DFT results

Nb4SiC2 in Cmcm, #63, neutral Nb-site vacancy (4-fold site), 42-atom cell, from the pure elements
functional: PET-OMat-S (machine-learned potential)
defect formation energy: 4.14 eV

Pb7SSe2Te4 in P1, #1, neutral interstitial Pb, 28-atom cell, from the pure elements
functional: HSE06 hybrid DFT
remark: doubtful: it includes the strain energy of another functional's geometry
defect formation energy: 2.72 eV

Pb3TiSn2O9 in P3m1, #156, neutral Pb-site vacancy (site 1 of 3), 30-atom cell, from the pure elements
functional: GGA-PBEsol
remark: doubtful: the cell isn't fully relaxed
defect formation energy: 4.99 eV

GeSi8C3 in Pmm2, #25, neutral C-site vacancy (next to 2 C), 48-atom cell, from the pure elements
functional: HSE06 hybrid DFT
remark: doubtful: it includes the strain energy of another functional's geometry
defect formation energy: 1.99 eV

Zr3Ru4Ga in R-3m, neutral Zr vacancy (14-fold site), 32-atom cell, from the pure elements
functional: GGA-PBEsol
defect formation energy: 4.87 eV

LaIrSb in P31m, #157, neutral Sb-site vacancy, 27-atom cell, from the pure elements
functional: BLYP
remark: doubtful: it includes the strain energy of another functional's geometry
defect formation energy: 0.57 eV

YB2C2 in P4/mbm, neutral B vacancy, 40-atom cell, from the pure elements
functional: SevenNet-0 (machine-learned potential)
defect formation energy: 1.91 eV

tetragonal BaTiO3, neutral O-site vacancy (next to 1 Ti), 30-atom cell, from the pure elements
functional: r2SCAN+rVV10
remark: doubtful: it includes the strain energy of another functional's geometry
defect formation energy: 5.87 eV

Ti7VC2N6 in P1, #1, neutral Ti-site vacancy (site 6 of 7), 32-atom cell, from the pure elements
functional: r2SCAN meta-GGA
defect formation energy: 5.18 eV

TaNi2Al3 in P4/mmm, #123, neutral interstitial Al, 24-atom cell, from the pure elements
functional: BEEF-vdW
remark: doubtful: it includes the strain energy of another functional's geometry
defect formation energy: 6.05 eV

MgPb3S4 in R-3m, #166, neutral S-site vacancy (next to 6 Pb), 32-atom cell, from the pure elements
functional: GGA-PBEsol
defect formation energy: 2.03 eV

MgZr2Al in P4/mmm, #123, neutral Al-site vacancy, 36-atom cell, from the pure elements
functional: PET-OMat-S (machine-learned potential)
defect formation energy: 2.98 eV

CrCo4Ga3 in P4/mmm, #123, neutral Co-site vacancy (8-fold site), 32-atom cell, from the pure elements
functional: GGA-PBEsol
defect formation energy: 0.45 eV

ordered Y3Sc0.5In0.5N4 in P2/m, #10, neutral In-on-Y antisite (site 3 of 4), 32-atom cell, from the pure elements
functional: HSE06 hybrid DFT
remark: doubtful: it includes the strain energy of another functional's geometry
defect formation energy: 4.38 eV

Au3Ag2 in P4/m, #83, neutral Ag-site vacancy, 30-atom cell, Au-rich
functional: HSE06 hybrid DFT
remark: doubtful: it includes the strain energy of another functional's geometry
defect formation energy: 0.64 eV

Mg3Al2GeO8 in Cm, #8, neutral Al-on-Mg antisite (site 3 of 3), 28-atom cell, from the pure elements
functional: GGA-PBEsol
defect formation energy: 0.53 eV

ordered Cd0.75Zn0.25Se0.5Te0.5 in Pmm2, #25, neutral Zn-on-Cd antisite (site 3 of 3), 32-atom cell, from the pure elements
functional: GGA-PBEsol
defect formation energy: -0.04 eV

Tl3TiOF5 in P1, neutral Tl vacancy (site 3 of 3), 30-atom cell, from the pure elements
functional: SCAN+rVV10
remark: doubtful: it includes the strain energy of another functional's geometry
defect formation energy: 2.96 eV

H2ZnSO5 in C2/c, neutral Zn-on-S antisite, 36-atom cell, from the pure elements
functional: r2SCAN+rVV10
defect formation energy: 9.26 eV

ScMnRuSi2 in I-4m2, #119, neutral Si-on-Sc antisite, 25-atom cell, from the pure elements
functional: GGA-PBEsol
defect formation energy: 3.96 eV

Ti3Pt2NiSi3 in Imm2, #44, neutral Si-site vacancy (next to 2 Ni, 2 Pt and 6 Ti), 36-atom cell, from the pure elements
functional: MACE-MPA-0 (machine-learned potential)
defect formation energy: 3.39 eV

Al3As2Sb in P1, neutral Al vacancy (site 3 of 6), 24-atom cell, from the pure elements
functional: PET-OMAD-S+D3(BJ) (machine-learned potential)
defect formation energy: 3.05 eV

Hf2TiInC in P4/mmm, neutral C vacancy, 30-atom cell, from the pure elements
functional: GGA-PBEsol
defect formation energy: 2.30 eV

ZrCo2Zn in P4/mmm, #123, neutral Zr-on-Zn antisite, 32-atom cell, from the pure elements
functional: OFR2
remark: doubtful: it includes the strain energy of another functional's geometry
defect formation energy: 0.22 eV

Ti4TaRu3Cu2 in Cm, #8, neutral Ti-on-Ru antisite (next to 3 Ta and 5 Ti), 30-atom cell, from the pure elements
functional: r2SCAN meta-GGA
defect formation energy: 1.79 eV

NbRhP in Pnma, neutral Nb vacancy, 24-atom cell, from the pure elements
functional: AM05
remark: doubtful: it includes the strain energy of another functional's geometry
defect formation energy: 2.04 eV

TiPt4S3Se7 in P3m1, neutral Se-on-Pt antisite (site 1 of 4), 45-atom cell, from the pure elements
functional: MACE-MPA-0 (machine-learned potential)
remark: doubtful: it includes the strain energy of another functional's geometry
defect formation energy: 1.89 eV

HfRhNiSn in F-43m, #216, neutral Hf-on-Ni antisite, 32-atom cell, from the pure elements
functional: GGA-PBEsol
defect formation energy: 1.05 eV

ordered Hf0.25Zr0.5Ti0.25S2, neutral S-site vacancy (site 8 of 8) in a sheet, 36-atom cell, from the pure elements
functional: PET-OMat-S (machine-learned potential)
defect formation energy: 2.18 eV

RuIr3 in Pm-3m, #221, neutral Ru-site vacancy, 32-atom cell, Ru-rich
functional: r2SCAN meta-GGA
defect formation energy: 1.56 eV

Cs2AgCl3 in Pnma, neutral H interstitial, 48-atom cell, from the pure elements
functional: GGA-PBEsol
defect formation energy: 1.41 eV

Hf3Cu4Si4 in C2/m, #12, neutral Si-site vacancy (9-fold site), 33-atom cell, from the pure elements
functional: HSE06 hybrid DFT
remark: doubtful: it includes the strain energy of another functional's geometry
defect formation energy: 2.49 eV